1. SiGe (F-43m) with P on 1.56% of the Ge sites (3.7×10²⁰ cm⁻³), ordered alloy, periodic array of neutral dopants, at the undoped r2SCAN lattice, no spin-orbit coupling: HSE06 on r²SCAN geometries (remark: not checked against measurements) electron Fermi energy (EF − Ec) with the donors replaced by host atoms and their electrons compensated by jellium 0.156 eV
2. 4H-SiC (P63mc) doped with arsenic to 1.3×10²¹ cm⁻³ (2.78% of the carbon sites), ordered neutral h-site dopants, 4 Si neighbors, undoped-host lattice (r2SCAN), site sym. 3m, w/o SOC: LAK on r²SCAN geometries (remark: not checked against measurements; another form is close in energy, and other methods may prefer it) Fermi energy EF above the conduction-band minimum (CBM) 0.311 eV
3. InGaZnO4 (R3m) with Nb on 6.25% of the Ga sites (7.7×10²⁰ cm⁻³), crystal with Ga and Zn in separate layers, periodic array of neutral dopants, at the undoped r2SCAN lattice, site symmetry m, no spin-orbit coupling: LAK on r²SCAN geometries (remark: not checked against measurements; another form is close in energy, and other methods may prefer it) electron Fermi energy (EF − Ec) with the donors replaced by host atoms and their electrons compensated by jellium 0.973 eV
4. antimony-doped SnO2 (space group P42/mnm) with 6.25% of the tin substituted (1.7×10²¹ dopant atoms/cm³), periodic charge-neutral doping, pristine r2SCAN lattice constants, SOC not included: HSE06 on r²SCAN geometries (remark: not checked against measurements) rigid-band Fermi level above the CBM of the pristine host at the same electron density 1.620 eV, electronic density of states at EF from the undoped band structure, rigidly filled with the same number of conduction electrons 2.1e+21 per eV per cm³
5. Ia-3 In2O3 with 9.5×10²⁰ Ti atoms/cm³ occupying 3.12% of the In positions, ordered neutral dopants, site CN = 6 (O neighbors), undoped-host lattice (r2SCAN), site sym. 2, w/o SOC: r²SCAN (remark: not checked against measurements; another form is close in energy, and other methods may prefer it) electron Fermi energy (EF − Ec) with the donors replaced by host atoms and their electrons compensated by jellium 1.212 eV
6. SiC (polytype 3C, space group F-43m, dopant Sb, Si-site dopant occupancy 3.7%, concentration 1.8×10²¹ cm⁻³), periodic charge-neutral doping, pristine r2SCAN lattice constants, SOC not included: r²SCAN (remark: not checked against measurements) Fermi energy EF above the conduction-band minimum (CBM) 0.707 eV
7. 3C-SiC:As (F-43m, 0.926% of C sites, [As] = 4.5×10²⁰ cm⁻³), periodic charge-neutral doping, pristine r2SCAN lattice constants, SOC not included: TASK on r²SCAN geometries (remark: not checked against measurements) electron Fermi energy (EF − Ec) with the donors replaced by host atoms and their electrons compensated by jellium 0.325 eV
8. 4H-SiC (P63mc) doped with antimony to 3.0×10²¹ cm⁻³ (6.25% of the silicon sites), periodic supercell, dopant charge state q = 0, k site next to 4 C, undoped r2SCAN cell parameters, site point group 3m, SOC not included: TASK on r²SCAN geometries (remark: not checked against measurements; another form is close in energy, and other methods may prefer it) electron Fermi energy (EF − Ec) with the donors replaced by host atoms and their electrons compensated by jellium 0.613 eV
9. ZnO (P63mc) with Zr on 1.39% of the Zn sites (5.9×10²⁰ cm⁻³), periodic array of neutral dopants, at the undoped r2SCAN lattice, no spin-orbit coupling: r²SCAN (remark: not checked against measurements) Fermi energy EF above the conduction-band minimum (CBM) 1.203 eV
10. P-doped SiGe (F-43m, 3.7×10²⁰ cm⁻³, 1.56% of Si sites substituted), neutral dopants arranged periodically in an ordered alloy, fixed undoped r2SCAN cell, without spin-orbit interaction: r²SCAN (remark: not checked against measurements) rigid-band Fermi level above the CBM of the pristine host at the same electron density 0.150 eV, electronic density of states at EF from the undoped band structure, rigidly filled with the same number of conduction electrons 3.7e+21 per eV per cm³
11. ZnO (P63mc) with Al on 6.25% of the Zn sites (2.6×10²¹ cm⁻³), periodic array of neutral dopants, at the undoped r2SCAN lattice, no spin-orbit coupling: LAK on r²SCAN geometries (remark: not checked against measurements) electron Fermi energy (EF − Ec) with the donors replaced by host atoms and their electrons compensated by jellium 1.746 eV
12. 3C-SiC (F-43m) with Te on 3.7% of the Si sites (1.8×10²¹ cm⁻³), periodic array of neutral dopants, at the undoped r2SCAN lattice, site symmetry -43m, no spin-orbit coupling: HSE06 on r²SCAN geometries (remark: not checked against measurements; another form is close in energy, and other methods may prefer it; the Fermi level is uncertain) Fermi energy EF above the conduction-band minimum (CBM) 1.084 eV
13. ZnO in the P63mc structure containing 8.8×10²⁰ molybdenum impurities per cubic centimeter on 2.08% of the zinc lattice positions, periodic charge-neutral doping, pristine r2SCAN lattice constants, SOC not included: TASK on r²SCAN geometries (remark: not checked against measurements; the Fermi level is uncertain) Fermi energy EF above the conduction-band minimum (CBM) 1.380 eV
14. GaAs (F-43m) with Se on 6.25% of the As sites (1.4×10²¹ cm⁻³), periodic array of neutral dopants, at the undoped r2SCAN lattice, no spin-orbit coupling: HSE06 on r²SCAN geometries (remark: not checked against measurements; the Fermi level is uncertain; the sampled k-points may miss some valleys) Fermi energy EF above the conduction-band minimum (CBM) 0.904 eV
15. InGaZnO4 (R3m) containing 1.4×10²¹ cm⁻³ of Sb_Zn defects (11.1% of Zn sites), ordered uncharged dopants in a crystal with separate gallium and zinc layers, r2SCAN-optimized lattice of the undoped material, spin-orbit effects ignored: HSE06 on r²SCAN geometries (remark: not checked against measurements) Fermi energy EF above the conduction-band minimum (CBM) 0.963 eV
16. β-Ga2O3 (C2/m) containing Hf_Ga defects at 9.5×10²⁰ cm⁻³ (2.5% of all Ga sites), neutral impurity under periodic boundary conditions, site surrounded by 6 O, cell held at the undoped r2SCAN lattice, without spin-orbit coupling: HSE06 on r²SCAN geometries (remark: not checked against measurements) electron Fermi energy (EF − Ec) with the donors replaced by host atoms and their electrons compensated by jellium 1.071 eV
17. ZnO (hexagonal, P63mc) with 2.78% Y occupancy on the Zn site (1.2×10²¹ cm⁻³), periodic charge-neutral doping, pristine r2SCAN lattice constants, SOC not included: TASK on r²SCAN geometries (remark: not checked against measurements) electron Fermi energy (EF − Ec) with the donors replaced by host atoms and their electrons compensated by jellium 1.150 eV
18. SiC (polytype 3C, space group F-43m, dopant Te, C-site dopant occupancy 3.12%, concentration 1.5×10²¹ cm⁻³), periodic charge-neutral doping, pristine r2SCAN lattice constants, SOC not included: LAK on r²SCAN geometries (remark: not checked against measurements) electron Fermi energy (EF − Ec) with the donors replaced by host atoms and their electrons compensated by jellium 0.952 eV
19. β-Ga2O3 (C2/m) with H on 1.11% of the O sites (6.3×10²⁰ cm⁻³), periodic array of neutral dopants, site beside 3 Ga (1 of them tetrahedral), at the undoped r2SCAN lattice, site symmetry m, no spin-orbit coupling: TASK on r²SCAN geometries (remark: not checked against measurements; another form is close in energy, and other methods may prefer it) rigid-band Fermi level above the CBM of the pristine host at the same electron density 0.773 eV, electronic density of states at EF from the undoped band structure, rigidly filled with the same number of conduction electrons 1.4e+21 per eV per cm³
20. GaN (hexagonal, P63mc) with 2.78% Ge occupancy on the Ga site (1.2×10²¹ cm⁻³), periodic charge-neutral doping, pristine r2SCAN lattice constants, SOC not included: LAK on r²SCAN geometries (remark: not checked against measurements) electron Fermi energy (EF − Ec) with the donors replaced by host atoms and their electrons compensated by jellium 1.304 eV
21. ZnO (hexagonal, P63mc) with 6.25% B occupancy on the Zn site (2.6×10²¹ cm⁻³), periodic charge-neutral doping, pristine r2SCAN lattice constants, SOC not included: HSE06 on r²SCAN geometries (remark: not checked against measurements) electron Fermi energy (EF − Ec) with the donors replaced by host atoms and their electrons compensated by jellium 1.854 eV
22. SiC (polytype 4H, P63mc) with 7.6×10²⁰ cm⁻³ of Sb impurities at 1.56% occupancy of the C sublattice, ordered neutral h-site dopants, 4 Si neighbors, undoped-host lattice (r2SCAN), site sym. 3m, w/o SOC: LAK on r²SCAN geometries (remark: not checked against measurements; another form is close in energy, and other methods may prefer it) electron Fermi energy (EF − Ec) with the donors replaced by host atoms and their electrons compensated by jellium 0.285 eV
23. InGaZnO4 (R3m) with Ti on 25% of the Ga sites (3.1×10²¹ cm⁻³), crystal with Ga and Zn in separate layers, periodic array of neutral dopants, at the undoped r2SCAN lattice, no spin-orbit coupling: TASK on r²SCAN geometries (remark: not checked against measurements; the band is ill-defined, so it's taken as rigid; dopant states pin the Fermi level, so the carrier count is an estimate) Fermi energy EF above the conduction-band minimum (CBM) 1.167 eV
24. niobium-doped SnO2 (space group P42/mnm) with 4.17% of the tin substituted (1.1×10²¹ dopant atoms/cm³), periodic charge-neutral doping, pristine r2SCAN lattice constants, SOC not included: LAK on r²SCAN geometries (remark: not checked against measurements; dopant states pin the Fermi level, so the carrier count is an estimate) rigid-band Fermi level above the CBM of the pristine host at the same electron density 0.334 eV, electronic density of states at EF from the undoped band structure, rigidly filled with the same number of conduction electrons 5.6e+20 per eV per cm³